{"compound": "W(CO)3⁻ + N2 channel of dissociative attachment to W(CO)3(N2) in the gas phase", "method": "ωB97M-V//ωB97X-D3(BJ)", "remark": "not checked against measurements", "thermochemical onset at 0 K [eV]": -0.72}
{"compound": "gas-phase electron-impact dissociative ionization Ir(PF3) + e⁻ → PF3⁺ + Ir + 2e⁻", "method": "B2GP-PLYP-D3(BJ)//ωB97X-D3(BJ)", "remark": "not checked against measurements; includes a large, rough spin-orbit shift", "thermochemical onset at 0 K [eV]": 14.04}